Task: estimate the r2SCAN result for Pd6Cu2Zn (space group Fmmm).
Answer: CIE 1976 lightness 83, a* coordinate in CIELAB color space 1, CIE b* 6 and C* (CIELAB color) 6

Q: What does r2SCAN give for InNb2S4 (space group Imm2)?
A: The CIE 1976 lightness is 66, the a* coordinate in CIELAB color space is 1, the CIE b* is -6 and the C* (CIELAB color) is 6.

Q: What does r2SCAN give for ScHfIrAu (space group P4mm)?
A: The CIE 1976 lightness is 73, the a* coordinate in CIELAB color space is 4, the CIE b* is 20 and the C* (CIELAB color) is 21.

Task: estimate the r2SCAN result for MgZrCuAg (space group F-43m).
Answer: CIE 1976 lightness 76, a* coordinate in CIELAB color space -3, CIE b* 6 and C* (CIELAB color) 7

Q: What does r2SCAN give for Ni9AlAs2 (space group P4/mmm)?
A: The CIE 1976 lightness is 86, the a* coordinate in CIELAB color space is -1, the CIE b* is 10 and the C* (CIELAB color) is 10.

Task: estimate the r2SCAN result for Ti2TaGe6 (space group C222).
Answer: CIE 1976 lightness 80, a* coordinate in CIELAB color space 0.00, CIE b* 0.00 and C* (CIELAB color) 0.00

Q: What does r2SCAN give for Ca5Pd2Pt (space group I4/mcm)?
A: The CIE 1976 lightness is 78, the a* coordinate in CIELAB color space is 4, the CIE b* is 11 and the C* (CIELAB color) is 12.

Task: estimate the r2SCAN+rVV10 result for TaPt2Se3 (space group P2_1/m).
Answer: CIE 1976 lightness 69, a* coordinate in CIELAB color space -1, CIE b* -4 and C* (CIELAB color) 4

Task: estimate the r2SCAN result for La2Rh2PtSi3 (space group Amm2).
Answer: CIE 1976 lightness 72, a* coordinate in CIELAB color space 4, CIE b* 5 and C* (CIELAB color) 6

Q: What does r2SCAN give for Co2ZnSn (space group Fm-3m)?
A: The CIE 1976 lightness is 74, the a* coordinate in CIELAB color space is -4, the CIE b* is 9 and the C* (CIELAB color) is 10.

Q: What does r2SCAN give for KNa2Hg4 (space group I4/mmm)?
A: The CIE 1976 lightness is 57, the a* coordinate in CIELAB color space is 42, the CIE b* is -13 and the C* (CIELAB color) is 44.

Task: estimate the r2SCAN result for La2RhIr3 (space group R-3m).
Answer: CIE 1976 lightness 83, a* coordinate in CIELAB color space 2, CIE b* 8 and C* (CIELAB color) 8

Task: estimate the r2SCAN result for Pt3Si4 (space group C2/m).
Answer: CIE 1976 lightness 73, a* coordinate in CIELAB color space 4, CIE b* 8 and C* (CIELAB color) 9

Task: estimate the r2SCAN result for Ba2Pd3Si5 (space group Ibam).
Answer: CIE 1976 lightness 75, a* coordinate in CIELAB color space 0.00, CIE b* 7 and C* (CIELAB color) 7

Q: What does r2SCAN give for Ta2GeB (space group P6_3/mmc)?
A: The CIE 1976 lightness is 73, the a* coordinate in CIELAB color space is 4, the CIE b* is -4 and the C* (CIELAB color) is 6.

Q: What does r2SCAN give for Cu6ZnGa2 (space group C2/m)?
A: The CIE 1976 lightness is 84, the a* coordinate in CIELAB color space is 1, the CIE b* is 5 and the C* (CIELAB color) is 6.

Task: estimate the r2SCAN result for YNi3Si2 (space group P63/mmc).
Answer: CIE 1976 lightness 75, a* coordinate in CIELAB color space 3, CIE b* 8 and C* (CIELAB color) 9

Q: What does r2SCAN give for Ca4In5Ga2 (space group P2/m)?
A: The CIE 1976 lightness is 85, the a* coordinate in CIELAB color space is 0.00, the CIE b* is 5 and the C* (CIELAB color) is 5.

Task: estimate the r2SCAN result for Zr3RhPt2ZnAl2 (space group Amm2).
Answer: CIE 1976 lightness 80, a* coordinate in CIELAB color space -2, CIE b* 7 and C* (CIELAB color) 7

Q: What does r2SCAN give for ScHf5Rh6 (space group Cmmm)?
A: The CIE 1976 lightness is 66, the a* coordinate in CIELAB color space is 15, the CIE b* is 7 and the C* (CIELAB color) is 16.

Task: estimate the r2SCAN result for Cu2AuSiS4 (space group I-42m).
Answer: CIE 1976 lightness 48, a* coordinate in CIELAB color space -2, CIE b* -12 and C* (CIELAB color) 12

Q: What does r2SCAN give for Ba4LaTa3O12 (space group Im-3m)?
A: The CIE 1976 lightness is 24, the a* coordinate in CIELAB color space is -3, the CIE b* is -19 and the C* (CIELAB color) is 19.

Q: What does r2SCAN give for Pd6SnSb2 (space group P-62m)?
A: The CIE 1976 lightness is 79, the a* coordinate in CIELAB color space is -1, the CIE b* is 10 and the C* (CIELAB color) is 10.

Task: estimate the r2SCAN result for Zr2Fe2Al (space group Cmmm).
Answer: CIE 1976 lightness 81, a* coordinate in CIELAB color space -2, CIE b* 5 and C* (CIELAB color) 5